At the dielectric-dependent PBE0 level, a-Al$_{0.6}$Mg$_{0.4}$O$_{1.3}$/SiGe (remark: a learned potential made the glass; this method failed its lab check) shows a calculated gate dielectric bandgap of 6.853 eV. At the r2SCAN level, VGe$_2$ on a GaP (110) substrate shows an interface energy of 1.08 J/m2. At the r²SCAN+rVV10 with HSE06 band edges level, I4/mmm ZrH2(101) on C2/m GaTe(20-1) (remark: this method failed a lab check: a barrier's change between two metals on one substrate) shows an electron injection barrier of 0.41 eV and a hole injection barrier of 1.24 eV. At the r²SCAN with HSE06 band edges level, Sc$_3$In on a ZnO (10-10) substrate (remark: this method failed its lab check) shows an electron injection barrier of -0.30 eV and a hole injection barrier of 2.80 eV.